First-principles data

1. MgLaSn (space group P6₃/mmc): r²SCAN cell parameter a 4.831 angstrom, lattice parameter c 17.02 angstrom
2. RbCaCO₃F (space group P-6m2): GAM (remark: doubtful) direction-averaged hole mass mh (harmonic mean) 1.690 m₀
3. LiRuO₃ (space group R-3c): r²SCAN E_f -1.4 eV/atom
4. GdNiBi (space group F-43m), neutral Ni antisite on the Bi site (NiBi), periodic cell with 24 atoms: GGA-PBEsol (remark: doubtful) net spin magnetization integrated over the cell 56.93 μ_B
5. HfZrTi₂S₈ (space group C2/m), atomically thin sheet, 1 monolayer: r2SCAN+D3(BJ) direction-averaged hole mass mh (harmonic mean) 0.218 m₀
6. Ba₂Pd₃AgSb₄ (space group P-4m2), neutral vacancy on the Pd sublattice (VPd) (4-fold site), 30-atom cell, chemical potentials of the pure elements: SevenNet-0 (machine-learned potential) defect formation enthalpy ΔHf 0.8 eV
7. Hf₃SiN (space group Cmcm), (110)-oriented surface, 12.9 Å thick: v2-sregTM D(E) averaged from about 0.2 eV below to about 0.2 eV above EF 0.623 states/eV per atom
8. Pb5SSe3Te (space group Cm), (010) surface, 8.7 Å film: mBEEF E_vac − E_VBM 5.0 eV